DFT results

## Bi2SeTe2, two-dimensional crystal
DFT-LDA results
lowest Γ-point phonon frequency excluding acoustic modes (imaginary reported as negative): 40.26 1/cm

## InGaP2 in P3m1, +1.6% biaxial (0001) strain at constant perpendicular cell length
GGA-PBEsol results
remark: doubtful: the pseudopotential, basis or grid may have caused an error
lowest Γ-point phonon frequency excluding acoustic modes (imaginary reported as negative): 61.06 1/cm

## YAlP2 in P3m1
GGA-PBE results
lowest Γ-point phonon frequency excluding acoustic modes (imaginary reported as negative): 60.15 1/cm
average ε∞: 8.623
polarization-averaged long-wavelength refractive index: 2.937

## CaSrSn2O6 in P4/mmm, pressure: 12 GPa
rigid-ion Morse (force field) results
lowest Γ-point phonon frequency excluding acoustic modes (imaginary reported as negative): -189.9 1/cm

## B2 MgAg in Pm-3m, +3% biaxial strain in the (001) plane
EAM (force field) results
lowest Γ-point phonon frequency excluding acoustic modes (imaginary reported as negative): 214.9 1/cm

## 2H-gallium antimonide
GGA-PBEsol results
lowest Γ-point phonon frequency excluding acoustic modes (imaginary reported as negative): 34.52 1/cm

## CsCl-type MgAu, (111) in-plane biaxial strain of +3%
EAM (force field) results
lowest Γ-point phonon frequency excluding acoustic modes (imaginary reported as negative): 215.7 1/cm

## RbKPb2I6 in P4/mmm
MACE-MPA-0 (machine-learned potential) results
lowest Γ-point phonon frequency excluding acoustic modes (imaginary reported as negative): -47.25 1/cm

## barium hexaboride in Pm-3m, (111) in-plane biaxial strain of -1.5%
AM05 results
lowest Γ-point phonon frequency excluding acoustic modes (imaginary reported as negative): 174.5 1/cm

## LaHf3Bi5 in P-62m
PET-OMat-S (machine-learned potential) results
lowest Γ-point phonon frequency excluding acoustic modes (imaginary reported as negative): 12.21 1/cm

## Sn2GeSi in P-4m2
GGA-PBEsol results
lowest Γ-point phonon frequency excluding acoustic modes (imaginary reported as negative): 58.76 1/cm

## Ge5SiN8 in I-4, sheared by +2.25% between the [100] and [001] axes
r2SCAN meta-GGA results
lowest Γ-point phonon frequency excluding acoustic modes (imaginary reported as negative): 162.1 1/cm
average ε∞: 5.134
polarization-averaged long-wavelength refractive index: 2.266

## Pt2LiIn in P4/mmm
MACE-MPA-0 (machine-learned potential) results
lowest Γ-point phonon frequency excluding acoustic modes (imaginary reported as negative): 84.17 1/cm

## In2NS in R-3m
PET-OMat-S (machine-learned potential) results
lowest Γ-point phonon frequency excluding acoustic modes (imaginary reported as negative): 92.39 1/cm

## HfOSe in F-43m
GGA-PBEsol results
lowest Γ-point phonon frequency excluding acoustic modes (imaginary reported as negative): -109.3 1/cm

## rhombohedral Sb in R-3m, +1% uniaxial strain along [11-20]
PET-OMAD-S (machine-learned potential) results
lowest Γ-point phonon frequency excluding acoustic modes (imaginary reported as negative): 86.57 1/cm